Task: estimate the GGA-PBE result for rhombohedral ordered CdS0.5Te0.5(11-20) surface (space group No. 160) (6.7 Å thick).
Answer: mean distance to the nearest neighbour 2.596 Å, distance between the film's outermost nuclei 5.111 Å and shortest distance between two atoms 2.492 Å

Task: estimate the rev-vdW-DF2 result for monoclinic Sn2Ge2SSe3 (space group No. 6).
Answer: mean spacing of the layers 11.37 Å

Q: What does GGA-PBE give for zincblende aluminium phosphide(110) surface (11.6 Å thick)?
A: The electron affinity is 4.49 eV.

Q: What does GGA-PBEsol give for cubic nickel hydride (space group No. 225)?
A: The formation energy is -0.15 eV per atom.
Experimentally, NiH (Fm-3m) has a formation enthalpy of -4.4 kJ/mol.

Q: What does PET-MAD-S 1.6 (machine-learned potential) give for Al3GaSb3Bi (space group Pmm2)?
A: The shear modulus (Hill average) is 26.42 GPa, the Young's modulus (Hill average) is 67.09 GPa, the highest zone-centre vibration of the computed cell is 322.0 cm⁻¹, the energy of mixing from Ga4Sb3Bi and Al4Sb3Bi in the Pmm2 structure is 7.434 meV/atom, the Poisson's ratio (Hill average) is 0.270 and the longitudinal speed of sound in a polycrystal is 4.092 km/s.

Q: What does GGA-PBEsol give for orthorhombic Li2Mg(100) surface (space group No. 63) (7.3 Å thick)?
A: The work function is 3.35 eV.

Task: estimate the r²SCAN result for a (10-10) film of Re3Co (thickness ≈ 9 Å, W substituted for the outermost Re).
Answer: work function 4.48 eV

Q: What does GGA-PBEsol give for orthorhombic zinc silicon nitride(100) surface (7.9 Å thick)?
A: The surface energy is 2.05 J/m².

Task: estimate the r²SCAN result for cubic ordered GaSb0.75P0.25 (space group No. 215).
Answer: volume 26.5 Å³ per atom

Q: What does optB86b-vdW give for rhombohedral TiSn3S8 (space group No. 166)?
A: The volume is 22.5 Å³ per atom.

Q: What does GGA-PBE give for the (100) surface of W5Mo2 (space group Fmmm) (7.9 Å film)?
A: The theoretical band gap is 0.00 eV.

Q: What does LDA give for a sheet of monoclinic In4TeSeS2 (space group No. 8) (1L) (remark: doubtful: it includes the strain energy of another functional's geometry)?
A: The formation energy is -0.43 eV per atom.

Q: What does GGA-PBE give for a S dopant on a Cl site in vacancy-ordered double perovskite cesium hexachlorohafnate (1 out of 24)?
A: The lattice constant a is 10.73 Å, the mean distance from the doped site to its nearest neighbour is 2.490 Å and the change in volume per atom is 0.228 %.

Task: estimate the GGA-PBEsol result for tetragonal CsTeO4 (space group No. 141).
Answer: formation energy -0.80 eV per atom

Q: What does r²SCAN give for the neutral N vacancy (next to 3 Hf and 3 Nb) in rhombohedral Hf2Zr2NbN5 (space group No. 160) (supercell size: 40 atoms)?
A: The density of states within about 0.4 eV of the Fermi level is 0.325 states/eV per atom.

Task: estimate the LDA result for trigonal BAlAsSb(11-20) surface (space group No. 156) (7.5 Å thick).
Answer: ionization energy 4.71 eV